We ran r2SCAN ΔSCF on an In atom (with a share of the trapped electrons; neighbours O at 2.11, 2.12 and 2.15 Å; nearest metal In at 2.75 Å; 1.8 Å from the defect) at an O vacancy (charge 0; the missing O was bonded to 4 In; nearest metals In at 1.8 Å, In at 2.1 Å, In at 2.3 Å, In at 2.7 Å and Ga at 3.7 Å) in amorphous indium-gallium oxide (2:1 In:Ga) (remark: not checked against measurements; a learned potential made the glass) and found that its In 3d BE shift vs. mean In BE of the defect-free film is 0.00 eV.
We ran DFT (r2SCAN) on Fe at the Hf position in zircon-type hafnium orthosilicate (μ_tot(q = -1) = 5 μB, μ_tot(q = -2) = 4 μB) (remark: such barriers missed their lab check, and real ones can be far lower) and found that its classical e⁻ capture barrier (CCD curve crossing, q_initial = -1) is 0.83 eV, its activation barrier for capture of an electron at charge -1, Marcus model is 0.76 eV and its Marcus-theory energy barrier to hole capture, initial charge -2 is 2.42 eV.
When Si on As's site next to Si on Ga's site in zinc-blende GaAs [F-43m] (charge 0, atom: Si with 1 Si at 2.34 Å and 3 As at 2.40 to 2.41 Å, part of the defect) is calculated with r2SCAN ΔSCF (remark: such values missed their lab check; one k-point can split like atoms by about 0.3 eV; the frozen core may make Si's shifts 10 to 20% too large), the Si 2p core-level binding energy shift relative to substitutional Si on the Ga site in charge state +1 is -0.66 eV, the initial-state component of the Si 2p XPS chemical shift, referenced to silicon substituting for gallium in the +1 charge state is -0.69 eV and the final-state contribution to the Si 2p core-level shift relative to Si on the Ga site in charge state +1 is 0.03 eV.
We ran hybrid DFT (HSE06) on a Si vacancy with added 2 H near the interface of pseudomorphic Si0.75Ge0.25 on Si(001) (3.4 Å from interface 1 on the Si side) (remark: one site in one model) and found that its total spin magnetisation in charge state -1 is 1 μB and its maximum on-site spin moment from Hirshfeld partitioning, on Si, charge state -1 is 0.23 μB.
We ran hybrid DFT (HSE06) on a pair made of Al at the Mg position and B at the Mg position in rock-salt magnesia (charge +1, spin 1/2, about Cs symmetry, nucleus: O with 1 Al at 1.91 Å and 4 Mg at 1.99 to 2.17 Å, 2.76 Å from the atom with the most spin, mean of 2 alike) and found that its ¹⁷O HFC principal value Aii (lowest in magnitude) is -37.8 MHz, its intermediate-magnitude principal value of the ¹⁷O hyperfine tensor is -37.9 MHz, its ¹⁷O A-tensor eigenvalue of largest magnitude is -51.0 MHz and its A_iso^core(¹⁷O) is 2.71 MHz.
We ran PBE0-D3(BJ)/SMD//B3LYP-D4 on the aqueous cleavage of the Si-O bond of SiF3-OSiH3 (a cluster model of SiO2) by HF2⁻ (1 further explicit water, etchant at 1 mol/L, an alternative to the lowest path found, associative path) (remark: this method missed its lab check; rough, as a constrained structure stands in for a saddle; with so few waters the barrier may be far off) and found that its Gibbs free energy barrier at 25 °C (largest rise from the reactants or any preceding minimum) is 39.5 kJ/mol.
We ran DFT (r2SCAN) on Mo on W's site next to interstitial H in 2H-WS2 [P63/mmc] (2H polytype, at the measured lattice, charge +1, Cs symmetry, local vibrational mode: the 2nd highest of 5) and found that its Δω_harm (H→D at the defect) is -461.2 1/cm and its harmonic H/D frequency ratio with the defect's H replaced by D is 1.411.
We ran LAK on r2SCAN geometries on InP (F-43m) with Pb on 6.25% of the In sites (1.2×10²¹ cm⁻³) (periodic array of neutral dopants, at the undoped r2SCAN+rVV10 lattice, no spin-orbit coupling) (remark: not checked against measurements; its carriers are neither clearly free nor bound) and found that its theoretical average energy of the spin-majority Pb s gap state, referenced to the valence-band maximum is 1.13 eV, its theoretical lower band edge of the majority-spin Pb s defect band within the gap, above EV is 0.91 eV, its theoretical top of the spin-majority Pb s states within the gap relative to the valence band maximum is 1.20 eV, its filling fraction of the majority-spin Pb s state in the bandgap is 100 % and its Pb site projection of the spin-majority Pb s-derived gap state is 28 %.
We ran detailed balance with unit sticking on RPBE//rev-vdW-DF2 on AlBr2I adsorbate on D0₂₃-type ZrAl3(110), Al termination (remark: the same calculation in rev-vdW-DF2 missed its lab check on binding energies) and found that its log10 k_des(200 °C) in s⁻¹ is 2.0, its log10 k_des(300 °C) in s⁻¹ is 4.6 and its log10 k_des(400 °C) in s⁻¹ is 6.4.
When an O atom (bonded to C, and to 2 Hf of the surface) of intact adsorbed hexafluoroacetylacetone (enol) on bare m-HfO2(001) surface (surface coverage 0.95 nm⁻²) is calculated with r2SCAN ΔSCF on r2SCAN+rVV10 geometries (remark: its lab check passed, but had no case like this; the surface is metastable, as it has a lower form; at best metastable, as a reacted form is lower; a bond of the surface opens), the O 1s BE (vs. E_vac of the adsorbate-free surface, one-point calibration to experiment) is 537.96 eV, the O 1s BE shift from the substrate signal is 1.91 eV, the O 1s XPS shift due to initial-state effects, measured from the substrate's own peak is 1.15 eV and the final-state component of the O 1s CLS (referenced to the substrate line) is 0.76 eV.
When Te on O's site in wurtzite ZnO [P63mc] (net spin 1 μB at charge +1 and 0 μB at charge 0) is calculated with HISS, the generalised configuration coordinate offset ΔQ between the +1 and 0 charge states is 2.69 amu^½ Å and the maximum ionic displacement between the +1 and 0 charge states is 0.23 Å.
When gaseous InH2Cl (name: chlorodihydridoindium) is calculated with binary-encounter-Bethe (BEB) theory on G0W0 levels//ωB97X-D3(BJ) (remark: not checked against measurements), the total electron impact ionisation cross-section at 12 eV is 0.243 Å², the total electron impact ionisation cross-section at 15 eV is 1.60 Å², the total electron impact ionisation cross-section at 20 eV is 3.72 Å², the total electron impact ionisation cross-section at 30 eV is 6.29 Å², the total electron impact ionisation cross-section at 50 eV is 8.34 Å² and the total electron impact ionisation cross-section at 70 eV is 8.69 Å².
When a pair made of C at the B position and a missing B atom in zinc-blende boron nitride (charge -1, spin 1/2, about Cs symmetry, nucleus: B with 4 N at 1.51 to 1.59 Å, 1.51 Å from the atom with the most spin) is calculated with PBEsol on HSE06 geometries, the isotropic component of the boron-11 hyperfine interaction is -11.5 MHz, the axial part b of the boron-11 hyperfine tensor (where A∥ = a + 2b) is 1.88 MHz, the CQ(¹¹B) is 0.52 MHz and the Voronoi atomic spin population ρ is -0.002 electrons.
We ran DFT (r2SCAN) on an H atom (neighbours Ga at 1.73 Å (which has 4 O), In at 2.05 Å (4 O); nearest O at 2.45 and 2.50 Å) at an O vacancy holding one H (charge 0; as H on metal; the missing O was bonded to 1 In, 1 Ga and 1 Zn; nearest metals Ga at 1.9 Å, Zn at 1.9 Å, In at 2.5 Å, Ga at 2.6 Å and In at 2.9 Å) in amorphous InGaZnO4 (remark: a learned potential made the glass; it may ionize in a larger cell; this form is never the stable one in HSE06) and found that its integrated s spin density within the atom's PAW sphere is 0.012 electrons.
When O-substituted 3C-SiC (F-43m, 1.56% of the Si sublattice, dopant concentration 7.6×10²⁰ cm⁻³) (ordered neutral dopants, lattice constants fixed at pristine r2SCAN values, dopant site symmetry mm2, SOC neglected) is calculated with TASK on r2SCAN geometries (remark: not checked against measurements), the theoretical average energy of the lowest majority-spin dopant band in the gap above the VB edge is 0.09 eV, the theoretical bottom of the lowest majority-spin impurity band in the gap, above the valence band edge is -0.02 eV, the theoretical top of the lowest impurity band in the majority-spin channel in the band gap, measured from the valence band maximum is 0.19 eV, the occupation of the lowest in-gap majority-spin impurity band is 100 %, the share on O of the lowest majority-spin impurity band in the gap is 15 % and the share on O's neighbours of the lowest majority-spin impurity band in the gap is 40 %.
We ran DD-RSH-CAM on In at the Zr position in baddeleyite (zirconium oxide) (remark: this method missed its lab check) and found that its E(+/-) - E_VBM is 1.64 eV and its E_CBM - E(+/-) is 4.69 eV.
When Bi on Si's site next to S on Si's site in diamond cubic Si [Fd-3m] (charge 0, Cs but nearly C3v symmetry, atom: the defect's S, with 3 Si as neighbours) is calculated with PBEsol at r2SCAN's lattice, the Einstein wavenumber ν̃_E in the stiffest direction with the remaining atoms held fixed (supercell of 64 sites, one k-point) is 276 1/cm.
We ran RPBE on Na_1 on Al(111) (remark: the same calculation in r2SCAN+rVV10 missed its lab check on barriers) and found that its lowest hopping diffusion barrier is 0.011 eV.
We ran DFT (r2SCAN) on cubic rocksalt (B1) AlN with beryllium and hafnium substituting 8.33% and 8.33% of the cations, respectively (stress-free, Al40Be4Hf4N48 SQS supercell, one configuration) (remark: not checked against measurements) and found that its cell parameter a is 4.096 Å.
When the Au interstitial in 4H-carborundum (4H polytype, charge +2, spin 1/2, about Cs symmetry, nucleus: Au with 4 C at 2.04 to 2.38 Å and 1 Si at 2.31 Å, part of the defect, 2.1 Å from the atom with the most spin) is calculated with PBEsol on HSE06 geometries, the Voronoi atomic spin population ρ is 0.152 electrons.
When a recoiling P atom in GaP [F-43m] (bonded to 4 Ga, 144-atom cell at 0 K, kicked along [-0.2 -1 -0.57], 29° from pointing at a bonded neighbour, on a line that passes 1.1 Å from the Ga atom 2.1 Å ahead, one trajectory after a recoil of 20.6 eV) is calculated with HSE06 on r2SCAN geometries (remark: not checked against measurements; may be off, as a trajectory didn't conserve energy well), the trajectory's peak potential energy above that of the defect-free crystal is 17.46 eV.
When the reaction AlH(CH3)2* → AlH(CH3)* + CH3* on Al/Ni-terminated NiAl(110) precovered with 2.4 dmap per nm² (1.64 nm² cell, dmap: 1-dimethylamino-2-propoxide) is calculated with optB88-vdW//rev-vdW-DF2 (remark: the same calculation in rev-vdW-DF2 missed its lab check on clean surfaces' barriers; the layer rearranges into a higher form than its reference, and a lower one may exist; an adsorbed state may be short-lived; the layer has a lower arrangement that the search missed), the barrier height from the adsorbed reactant to the transition state is 0.81 eV.
When orthorhombic MgZnO2 (Pmc2₁) doped with In at 3.12% of the Mg sites, i.e. 6.6×10²⁰ In per cm³ (ordered alloy phase, periodic dopants in the neutral charge state, undoped r2SCAN lattice vectors, spin-orbit effects omitted) is calculated with DFT (r2SCAN) (remark: the same calculation in HSE06 missed its lab check), the theoretical shift in band-gap energy when the undoped host is given as many electrons, balanced by a uniform positive background charge is -0.014 eV, the increase in the optical gap ΔEg,opt (undoped host, equal electron density in jellium) is 0.747 eV, the conductivity effective mass of the undoped host with an equal electron concentration in jellium is 0.438 m₀ and the unscreened plasma frequency of the undoped host with the same number of electrons in a jellium background is 1.44 eV.
When the reaction Ti(CH3)2* + H* → Ti(CH3)* + CH4* on the Si/Ti-terminated Ti5Si3(0001) surface is calculated with harmonic transition-state theory on optB88-vdW//rev-vdW-DF2 (remark: the same calculation in rev-vdW-DF2 missed its lab check on barriers; the program warned about an electronic state; only an estimate, as no saddle converged), the log10(kf/s⁻¹) at 200 °C, per site at unit coverages is -6.8, the log10(kf/s⁻¹) at 300 °C, per site at unit coverages is -3.2, the log10(kf/s⁻¹) at 400 °C, per site at unit coverages is -0.7 and the log10(k_rev/s⁻¹) at 300 °C, per site at unit coverages is 7.3.